{"formula": "K2RbAg3O6", "sg": "P2/m, no. 10", "xc": "HSE", "remark": "doubtful: it includes the strain energy of another functional's geometry", "alloy formation enthalpy from the Pmmm parent compounds RbAgO2 and KAgO2 [meV/atom]": 1.704}